Simulation summary

r²SCAN run on In₃CuLu₄ (P4/mmm, no. 123) finished: ρ = 9.857 g/cc, average nearest-neighbor distance ⟨d_NN⟩ = 3.097 angstrom, lattice parameter a = 3.417 angstrom, c lattice constant = 15.98 angstrom, d_avg (Lu site to first-shell neighbours) = 3.233 angstrom
r²SCAN run on Al₃Rh₄Mg (I4₁/amd, no. 141) finished: ρ = 7.974 g/cc, average nearest-neighbor distance ⟨d_NN⟩ = 2.580 angstrom, lattice parameter a = 5.996 angstrom, c lattice constant = 11.98 angstrom
r²SCAN run on Al₂CuCo₂Ti (Amm2, no. 38) finished: ρ = 6.372 g/cc, average nearest-neighbor distance ⟨d_NN⟩ = 2.476 angstrom, lattice parameter a = 2.881 angstrom, b = 4.102 angstrom, c lattice constant = 12.49 angstrom, average distance from the Cu site to its 8 nearest neighbors = 2.541 angstrom
HSE run on AlGa₂InP₄ (I-4, no. 82) finished: ρ = 3.902 g/cc, average nearest-neighbor distance ⟨d_NN⟩ = 2.387 angstrom, lattice parameter a = 5.570 angstrom, c lattice constant = 11.11 angstrom, average distance from the P site to its 4 nearest neighbors = 2.412 angstrom